crystal  theory  work per unit area to separate the interface into two free surfaces [J m⁻²]  shortest interatomic distance across the interface [Å]  interface dipole potential [eV]
film of Pnma strontium yttrium oxide (100) on P4_2/mnm magnesium fluoride (110)  r2SCAN+rVV10  0.51  1.95  -1.45